Relaxed structures from a DFT study of gaseous Fe(C6H6)(C4H6); name: (benzene)(butadiene)iron

They can include metastable forms and fragments. An ion may have rearranged or come apart. Learned potentials proposed many of the starting structures.

The neutral form of Fe(C6H6)(C4H6) (10 C, 1 Fe and 12 H atoms, singlet), relaxed in ωB97X-D3(BJ):
23
pbc="F F F"
Fe -0.02 0.036 -0.054
C 0.668 -1.857 -0.494
C 1.726 -1.06 0.014
C 1.583 -0.347 1.227
C 0.357 -0.402 1.935
C -0.691 -1.228 1.461
C -0.537 -1.939 0.246
H 0.762 -2.355 -1.459
H 2.628 -0.92 -0.585
H 2.375 0.33 1.554
H 0.211 0.211 2.827
H -1.658 -1.227 1.968
H -1.388 -2.481 -0.169
C 0.733 1.378 -1.395
C -0.009 2.006 -0.352
C -1.335 1.53 -0.153
C -1.761 0.482 -1.021
H 0.288 1.232 -2.384
H 1.811 1.572 -1.421
H 0.448 2.687 0.374
H -1.907 1.841 0.728
H -1.6 0.554 -2.101
H -2.683 -0.043 -0.747

The cation of Fe(C6H6)(C4H6) (10 C, 1 Fe and 12 H atoms, charge +1, doublet), relaxed in ωB97X-D3(BJ):
23
pbc="F F F"
Fe -0.045 0.042 -0.222
C 0.652 -1.998 -0.432
C 1.71 -1.154 -0.041
C 1.591 -0.363 1.137
C 0.429 -0.422 1.928
C -0.668 -1.168 1.462
C -0.56 -1.964 0.286
H 0.731 -2.59 -1.347
H 2.619 -1.096 -0.641
H 2.411 0.302 1.419
H 0.343 0.185 2.832
H -1.619 -1.136 1.999
H -1.42 -2.54 -0.058
C 0.786 1.521 -1.368
C -0.036 2.079 -0.381
C -1.372 1.596 -0.196
C -1.866 0.561 -1.002
H 0.389 1.217 -2.344
H 1.852 1.761 -1.362
H 0.392 2.715 0.4
H -1.902 1.886 0.717
H -1.615 0.49 -2.066
H -2.803 0.076 -0.718

The anion of Fe(C6H6)(C4H6) (10 C, 1 Fe and 12 H atoms, charge -1, doublet), relaxed in ωB97X-D3(BJ):
23
pbc="F F F"
Fe -0.272 0.131 -0.164
C 0.35 -1.824 -0.441
C 1.793 -1.814 -0.085
C 2.162 -0.925 0.86
C 1.072 -0.078 1.415
C -0.191 -0.743 1.661
C -0.578 -1.666 0.663
H 0.033 -2.45 -1.282
H 2.496 -2.529 -0.532
H 3.189 -0.856 1.241
H 1.355 0.74 2.089
H -0.858 -0.483 2.49
H -1.562 -2.145 0.685
C 0.274 1.27 -1.79
C -0.117 2.067 -0.661
C -1.376 1.837 -0.042
C -2.214 0.796 -0.559
H -0.437 1.084 -2.606
H 1.318 1.343 -2.118
H 0.607 2.713 -0.148
H -1.584 2.314 0.924
H -2.375 0.713 -1.642
H -3.086 0.503 0.041
